formula  case  theory  remark  result
Ru(acac)3 on Ru(10-15) with 10.6 preadsorbed B atoms per nm²  1.69 nm² cell, acac: acetylacetonate  RPBE//rev-vdW-DF2  the same calculation in rev-vdW-DF2 missed its lab check on clean surfaces; the surface itself rearranges; the program warned about an electronic state; the search may have missed a lower arrangement of the layer  E_ads (negative if bound) -0.11 eV
adsorbed CH3 on a NiAl(110) surface terminated by aluminum and nickel and already carrying 2.4 acetylacetonate ligands per square nanometer  1.64 nm² cell, acac: acetylacetonate  optB88-vdW//rev-vdW-DF2  the same calculation in rev-vdW-DF2 missed its lab check on clean surfaces  E_ads (negative if bound) -1.66 eV
N2 adsorbed on Ir(111) precovered with 7.8 Cl per nm²  1.03 nm² cell  rev-vdW-DF2  this method missed its lab check on clean surfaces; the layer rearranges into a higher form than its reference, and a lower one may exist; the search may have missed a lower arrangement of the layer  E_ads (negative if bound) -0.26 eV; change in adsorbate binding energy from the clean surface (positive = weakened, negative = strengthened) 0.37 eV
RhCl(CO)2* on CO-precovered Rh(211), 7.5 CO nm⁻²  surface cell area 1.07 nm²  optB88-vdW//rev-vdW-DF2  the same calculation in rev-vdW-DF2 missed its lab check on clean surfaces  E_ads (negative if bound) -3.31 eV
Si-precovered Mo(321) (5.4 Si per nm²) with adsorbed Si2H6  surface cell area 1.11 nm²  optB88-vdW//rev-vdW-DF2  the same calculation in rev-vdW-DF2 missed its lab check on clean surfaces; an adsorbate has partly split; it may split as it lands  E_ads (negative if bound) -2.70 eV
Ti(CH3)Cl3* on Si-terminated C54-TiSi2(111) precovered by Ti* at 17.6 nm⁻²  surface cell area 1.36 nm²  RPBE//rev-vdW-DF2  the same calculation in rev-vdW-DF2 missed its lab check on clean surfaces; the program warned about an electronic state; it may split as it lands  E_ads (negative if bound) -3.64 eV
Ta(NMe2)5 adsorbed on hydroxylated monoclinic HfO2(001), with 7.6 bridging OH per nm²  0.95 intact molecules per nm²  RPBE-D3//r2SCAN+rVV10  not checked against measurements  adsorption energy E_ads (negative = exothermic) -1.17 eV
Al(dmap)Cl2 adsorbed on Al/Cu-terminated θ-CuAl2(101)  dmap: 1-dimethylamino-2-propoxide  RPBE//rev-vdW-DF2  the same calculation in rev-vdW-DF2 missed its lab check  E_ads (negative if bound) -0.29 eV; formation energy, reference states Al(s), CH4(g), H2O(g), NH3(g), HCl(g) and H2(g) 1.81 eV
SiMe2(NMe2)2 adsorbed on fluorinated anatase TiO2(101), with 5.2 terminal F and 5.2 bridging F per nm²  0.86 intact molecules per nm²  r2SCAN+rVV10  not checked against measurements; the gap nearly closes, so it's sensitive to the cell and method  adsorption energy E_ads (negative = exothermic) -1.05 eV